Formula; Space group; Case; Method; Remark; Result
YInSSe2; R3m; sheet, 3 layers; PBE+D3(BJ); -; "mean distance to the nearest neighbour 2.702 Å; height between the outermost atoms 24.82 Å; mean spacing of the layers 9.248 Å"
tetragonal tungsten disilicide; -; (110) surface, thickness t = 6.8 Å; DFT (PBEsol); -; "mean distance to the nearest neighbour 2.530 Å; distance between the film's outermost nuclei 4.625 Å; shortest distance between two atoms 2.500 Å"
rutile vanadium dioxide; P42/mnm; (100) surface, thickness t = 4.6 Å; DFT (PBE); -; "mean distance to the nearest neighbour 1.800 Å; distance between the film's outermost nuclei 4.184 Å; shortest distance between two atoms 1.796 Å"
Ca2Pd2Ge; Fdd2; (100) surface, 4.9 Å film; DFT (PBEsol); -; "mean distance to the nearest neighbour 2.620 Å; distance between the film's outermost nuclei 4.112 Å; shortest distance between two atoms 2.434 Å"
W3GeSi5; C2; (001) surface, thickness t = 19.9 Å; DFT (PBEsol); -; "mean distance to the nearest neighbour 2.521 Å; distance between the film's outermost nuclei 17.93 Å; shortest distance between two atoms 2.426 Å"
ZnWO4; P2/c; (010) surface, 5.8 Å film; DFT (PBE); -; "mean distance to the nearest neighbour 1.864 Å; distance between the film's outermost nuclei 4.412 Å; shortest distance between two atoms 1.797 Å"
Heusler ZrCu2Al; -; (110) surface, thickness t = 4.4 Å; DFT (PBEsol); -; "mean distance to the nearest neighbour 2.635 Å; distance between the film's outermost nuclei 2.715 Å; shortest distance between two atoms 2.597 Å"
ordered TiSi0.5Ge0.5; C2/m; (010) surface, thickness t = 9.1 Å; DFT (r2SCAN); -; "mean distance to the nearest neighbour 2.612 Å; distance between the film's outermost nuclei 7.632 Å; shortest distance between two atoms 2.518 Å"
cesium hexabromoselenate (Cs2SeBr6); Fm-3m; (111) surface, thickness t = 18.5 Å; DFT (r2SCAN); -; "mean distance to the nearest neighbour 2.865 Å; distance between the film's outermost nuclei 15.59 Å; shortest distance between two atoms 2.584 Å"
CuPt-ordered Ga0.5Al0.5As; -; (11-20) surface, thickness t = 4.0 Å; DFT-LDA; -; "mean distance to the nearest neighbour 2.380 Å; distance between the film's outermost nuclei 2.483 Å; shortest distance between two atoms 2.379 Å"
WMo2; Fmmm; (001) surface, thickness t = 6.7 Å; DFT (PBEsol); -; "mean distance to the nearest neighbour 2.655 Å; distance between the film's outermost nuclei 4.283 Å; shortest distance between two atoms 2.655 Å"
silver copper sulfide (AgCuS); Cmcm; (010) surface, thickness t = 6.8 Å; DFT (PBE); -; "mean distance to the nearest neighbour 2.268 Å; distance between the film's outermost nuclei 5.919 Å; shortest distance between two atoms 2.145 Å"
iron (Fe); Fm-3m; (111) surface, thickness t = 3.9 Å; DFT (PBEsol); doubtful; "mean distance to the nearest neighbour 2.277 Å; distance between the film's outermost nuclei 1.804 Å; shortest distance between two atoms 2.277 Å"
Sr2CuO2Br2; I4/mmm; (100) surface, 6.0 Å film; DFT (PBE); -; "mean distance to the nearest neighbour 2.507 Å; distance between the film's outermost nuclei 4.369 Å; shortest distance between two atoms 1.902 Å"
WMo3SSe7; Cm; two-dimensional (2D) nanosheet, layer number N = 1; r2SCAN+D3(BJ); -; "mean distance to the nearest neighbour 2.495 Å; height between the outermost atoms 3.408 Å; lattice constant a 3.288 Å; lattice constant b 11.38 Å"
zirconium ditelluride (ZrTe2); P-3m1; two-dimensional (2D) nanosheet, number of layers: 5; PBE+D3(BJ); -; "mean distance to the nearest neighbour 2.889 Å; height between the outermost atoms 29.90 Å; mean spacing of the layers 6.558 Å"